transition-state theory on PBE0-D3(BJ) with Lindemann falloff predicts that the gas-phase reaction Al(CH3CH(CH3)O)(CH3)2 → AlH(CH3)2 + CH3C(CH3)O (remark: the same calculation in ωB97M-V missed its lab check on main-group rates; the saddle lies below the separated products) has a log10 of the rate constant in s⁻¹ at 300 °C in 100 Pa of N₂ of 0.8.
transition-state theory on r2SCAN-D4//PBE0-D3(BJ) with Lindemann falloff gives the gas-phase reaction cyclo[C(CH2CH3)(SiCl3)CHCHCHCH] → cyclo[C(CHCH3)CHCHCHCH] + SiHCl3 (remark: the same calculation in ωB97M-V missed its lab check on main-group rates) a log10 of the rate constant in s⁻¹ at 300 °C in 100 Pa of N₂ of -12.9.
transition-state theory on r2SCAN-D4//PBE0-D3(BJ) with Lindemann falloff gives the gas-phase reaction BH2Br → BBr + H2 (remark: the same calculation in ωB97M-V missed its lab check on main-group rates; the program warned about an electronic state) a log10 of the rate constant in s⁻¹ at 300 °C in 100 Pa of N₂ of -21.7.
transition-state theory on r2SCAN+rVV10 predicts that the reaction Si-O + HF → Si-F + H-O of one molecule with one Si-O bond in amorphous MgSiO3 (at one 1.59 Å bond picked for a low transition state, with the attacked Si bonded to 4 O, and the leaving O to 1 Si and 2 Mg at angles of 90° and 135° to the bond) (remark: not checked against measurements; a learned potential made the glass; other bonds change too; the search is unsure in glasses with a metal; the highest of 2 saddles; includes the molecule's move from another atom, where it may react more easily; the attacked bond doesn't fully break; no tunnelling or back reaction) has a log10 of the first-order rate constant in s⁻¹ at 400 °C for a molecule adjacent to the bond of 6.4 and a log10 of the first-order rate constant in s⁻¹ at 900 °C for a molecule adjacent to the bond of 9.1.
transition-state theory on r2SCAN+rVV10 gives the reaction Hf-O + H2O → Hf-OH + H-O of one molecule with one Hf-O bond in Hf₂Si₂O₅N₂ in non-crystalline form (at one 1.89 Å bond picked as typical, with the attacked Hf bonded to 3 O and 2 N, and the leaving O to 1 Si and 1 Hf at an angle of 157° to the bond) (remark: not checked against measurements; a learned potential made the glass; the search is unsure in glasses with a metal; the attacked bond doesn't fully break; no tunnelling or back reaction) a log10 of the first-order rate constant in s⁻¹ at 400 °C for a molecule adjacent to the bond of 1.2, a log10 per-bond rate (s⁻¹, equilibrated with 1 bar of gas, 400 °C) of -2.9, a log10 of the first-order rate constant in s⁻¹ at 900 °C for a molecule adjacent to the bond of 5.9 and a log10 per-bond rate (s⁻¹, equilibrated with 1 bar of gas, 900 °C) of 0.5.
rev-vdW-DF2 + harmonic transition-state theory gives H migration (outward) at Al₃Ta(110) (Al termination) (the most weakly bound atom of an adsorbed layer of 10.0 H atoms/nm² (7 per cell), with the others left on the surface, from its most stable site 2.15 to 5 Å deep to that up to 2.15 Å deep, no tunneling) (remark: not checked against measurements; a lower route may have been missed) a log₁₀ rate constant (s⁻¹) at 200 °C of 3.1, a log₁₀ rate constant (s⁻¹) at 300 °C of 4.9 and a log₁₀ rate constant (s⁻¹) at 400 °C of 6.1.
transition-state theory on r2SCAN+rVV10 gives the reaction Ti-O + H2O → Ti-OH + H-O of one molecule with one Ti-O bond in amorphous SrTiO3 (at one 1.78 Å bond picked as typical, with the attacked Ti bonded to 4 O, and the leaving O to 1 Ti and 3 Sr at angles of 99°, 108° and 133° to the bond) (remark: not checked against measurements; a learned potential made the glass; other bonds change too; may be several orders of magnitude too high; the search is unsure in glasses with a metal; includes the molecule's move from another atom, where it may react more easily; the attacked bond doesn't fully break; no tunnelling or back reaction) a log10 of the first-order rate constant in s⁻¹ at 25 °C for a molecule adjacent to the bond of -6.8.
transition-state theory on r2SCAN-D4//PBE0-D3(BJ) with Lindemann falloff gives the gas-phase reaction Ta((CH3)3CN)(N(CH3)2)3 → TaH((CH3)3CN)(N(CH3)2)2 + CH3NCH2 (remark: the same calculation in ωB97M-V missed its lab check on main-group rates; the saddle lies below the separated products) a log10 of the rate constant in s⁻¹ at 300 °C in 100 Pa of N₂ of -3.7.
transition-state theory on PBE0-D3(BJ) with Lindemann falloff gives the gas-phase reaction Co(iPr-amd)2 → CoH(iPr-amd) + CH3CH(CH3)NC(CH3)NC(CH3)CH3 (iPr-amd: N,N'-diisopropylacetamidinate) (remark: the same calculation in ωB97M-V missed its lab check on main-group rates; the saddle lies below the separated products) a log10 of the rate constant in s⁻¹ at 300 °C in 100 Pa of N₂ of -2.0.
transition-state theory on r2SCAN+rVV10 gives the reaction Si-O + H2O → Si-OH + H-O of one molecule with one Si-O bond in Zn₂SiO₄ in non-crystalline form (at one typical 1.65 Å bond of the attacked SiO4 unit, leaving O shared by 1 Si and 2 Zn, its other bonds at 117° and 134° to this one) (remark: not checked against measurements; a learned potential made the glass; other bonds change too; may be several orders of magnitude too high; the search is unsure in glasses with a metal; the highest of 2 saddles; includes the molecule's move from another atom, where it may react more easily; rough, as the saddle's unstable mode wasn't resolved; no tunnelling or back reaction) a log10 of the first-order rate constant in s⁻¹ at 25 °C for a molecule adjacent to the bond of -23.7.
transition-state theory on PBE0-D3(BJ) with Lindemann falloff gives the gas-phase reaction cyclo[CH2CH2CH2CH2CHCH] → chd + H2 (chd: 1,3-cyclohexadiene) (remark: the same calculation in ωB97M-V missed its lab check on main-group rates) a log10 of the rate constant in s⁻¹ at 300 °C in 100 Pa of N₂ of -9.5.
BEEF-vdW + harmonic transition-state theory on rescaled rev-vdW-DF2 geometries and vibrations gives inward diffusion of O at the Ru(0001) surface (the most weakly bound atom of an adsorbed layer of 5.2 O atoms/nm² (3 per cell), with the others left on the surface, from its most stable site on the surface to that up to 2.15 Å deep) (remark: not checked against measurements) a log₁₀ rate constant (s⁻¹) at 200 °C of -27.1, a log₁₀ rate constant (s⁻¹) at 300 °C of -20.1 and a log₁₀ rate constant (s⁻¹) at 400 °C of -15.2.